According to MACE-MPA-0 (machine-learned potential), O(i)⁰ in rhombohedral Li2TaNbO6 in R3, No. 146 (40-atom cell, from the pure elements) has a formation energy of 1.69 eV.
According to WC, trigonal ScAlN2 in P3m1, No. 156 has a calculated band gap of 3.20 eV.
At the PBEsol level, a slab cut parallel to the (11-20) plane of CaMgSi (about 9 Å thick (on the ordered crystal's own axes)) shows a density of states within about 0.2 eV of the Fermi level of 0.609 states/eV per atom.
At the LAK level, a (010)-oriented monoclinic HfO2 surface in P21/c, No. 14 (7.7 Å film) shows an electron affinity of 1.89 eV. When HfO2 (phase not stated) is measured, the electron affinity is 2.7 eV.
At the PET-OMat-S (machine-learned potential) level, tetragonal InGaAl2Sb4 in I-42m, No. 121 shows a longitudinal speed of sound in a polycrystal of 4.069 km/s, a transverse speed of sound in a polycrystal of 2.295 km/s and an elastic Debye temperature of 240.4 K.
According to PBE, a (0001)-oriented corundum-type In2O3 surface (4.9 Å film) has an ionization energy of 5.58 eV. In experiments on In2O3 (Ia-3), the ionisation energy is 8.15 eV.
According to MACE-MPA-0+D3(BJ) (machine-learned potential), monoclinic Sc5InN6 in C2/m, No. 12 has a volume of 11.4 Å³/atom.
According to SevenNet-0 (machine-learned potential), a (110)-oriented rock salt CeS surface (4.0 Å film) has a surface energy of 1.05 J/m2.
At the LDA level, Ni4GeSi3 in Pm shows a lattice constant a of 5.103 Å, a lattice constant b of 3.356 Å and a lattice constant c of 5.522 Å.
According to PBE, tetragonal Sr2ZrTiO6 in I4/m, No. 87 (remark: doubtful: it includes the strain energy of another functional's geometry) has a formation energy of -3.21 eV/atom.
At the HSE03 level, an atomically thin sheet of trigonal Sc2Ge2S5 in P-3m1, No. 164 (2 layers) shows a calculated band gap of 1.29 eV.
According to r2SCAN, Se(Br) in tetragonal Mg3F2Br4 in I4/mmm, No. 139 (1 in 16) (remark: doubtful: it includes the strain energy of another functional's geometry) has a substitution energy of 2.24 eV.